Computed values

According to r2SCAN+rVV10, In16Nb15MoO48 [P1] has a ΔH_f of -2.27 eV/atom.
According to r²SCAN, LiLaCuGe2 [I-4m2] has a ΔH_f of -0.65 eV/atom.
At the r²SCAN level, Ca2Ni6P3 [P-62m] shows a ΔH_f of -0.70 eV/atom.
According to r²SCAN, CaY2O4 [Pnma] has a ΔH_f of -3.63 eV/atom.